Calculated properties

Fe<sub>4</sub>Co<sub>6</sub>AlGa (I4/mmm, tetragonal) was studied in PET-OMat-S (machine-learned potential), where its volume per atom equals 11.6 Å^3/atom.